Within LDA, MoCrN₂ (P3̄m1) (P3̄m1 configuration, 62% heteroatomic pairs) (remark: doubtful: the cells may differ in a second way, such as a distortion that only some of them made, so their differences needn't come from the stated change) is found to have a formation energy from the elements of -0.9 eV/atom.
Within PBE, Zn₃Cs₂N₂Te (P6/mmm) is found to have a formation energy from the elements of -0.2 eV/atom.